HSE run on C adatom sitting over a second-layer C, with a dangling bond and three Si back-bonds, near the nitrided SiO2 interface on polar 4H-SiC faces, 0.5 Å into the amorphous SiO2 from interface 1, the Si face, (0001), of 4H-SiC against nitrided SiO2, total charge +1, reaction: C-H → bare C + H in a nearby bond (remark: one path at one site in one model; the bonds that change differ from those named; an end point may not be fully relaxed; the path dips below its end; this method missed its lab check) finished: energy of the final state relative to the neutral passivated site alone and a hole at the valence edge of 4H-SiC = 2.31 eV